Task: estimate the r²SCAN+SOC result for CFe2SnV (P4/mmm) (remark: not the ground state).
Answer: D(E) averaged from about 0.2 eV below to about 0.2 eV above EF 0.715 states/eV per atom, largest on-site spin moment 2.390 μB and largest magnitude of the atomic orbital moment μL 0.059 μB

Q: What does DFT (LDA) give for AlCu4Lu5 (P4/mmm)?
A: The D(E) averaged from about 0.2 eV below to about 0.2 eV above EF is 0.593 states/eV per atom.

Q: What does DFT (PBEsol) give for AgGaPdPt (P4mm)?
A: The D(E) averaged from about 0.2 eV below to about 0.2 eV above EF is 0.256 states/eV per atom, the Fermi-surface average of vF is 9.194 10⁵ m/s, the Hill-averaged shear modulus GH is 55.60 GPa, the Young's modulus E in the Hill approximation is 150.7 GPa, the elastic stiffness constant C11 is 255.2 GPa and the elastic stiffness constant C12 is 119.0 GPa.

Q: What does hybrid DFT (HSE06) give for LaPd2Zn2 (I4/mmm)?
A: The D(E) averaged from about 0.2 eV below to about 0.2 eV above EF is 0.397 states/eV per atom, the Hill-averaged shear modulus GH is 16.94 GPa, the Young's modulus E in the Hill approximation is 47.82 GPa, the elastic stiffness constant C11 is 110.6 GPa, the elastic stiffness constant C12 is 68.63 GPa and the elastic stiffness constant C13 is 85.40 GPa.

Task: estimate the DFT (LDA) result for Co2Cu5 (R-3m).
Answer: D(E) averaged from about 0.2 eV below to about 0.2 eV above EF 0.531 states/eV per atom, spin polarisation near the Fermi level -37.32 % and largest on-site spin moment 1.558 μB

Task: estimate the DFT (r2SCAN) result for AlCaCu2 (R-3m).
Answer: D(E) averaged from about 0.2 eV below to about 0.2 eV above EF 0.403 states/eV per atom, Fermi-surface average of vF 7.845 10⁵ m/s, Hill-averaged shear modulus GH 34.58 GPa, Young's modulus E in the Hill approximation 87.46 GPa, elastic stiffness constant C11 165.8 GPa and elastic stiffness constant C12 51.00 GPa

Q: What does DFT (PBEsol) give for GdH3 (P63/mmc) (-1% biaxial strain parallel to (0001))?
A: The D(E) averaged from about 0.2 eV below to about 0.2 eV above EF is 0.039 states/eV per atom, the spin polarisation near the Fermi level is 31.09 %, the largest on-site spin moment is 6.798 μB, the E_strained − E_unstrained is 1.829 meV/atom and the average in-plane stress (σxx + σyy)/2 (tensile > 0) is -2.712 GPa.

Task: estimate the PBEsol+SOC result for PuRh2 (Fd-3m).
Answer: D(E) averaged from about 0.2 eV below to about 0.2 eV above EF 2.161 states/eV per atom, largest on-site spin moment 4.500 μB and largest magnitude of the atomic orbital moment μL 2.505 μB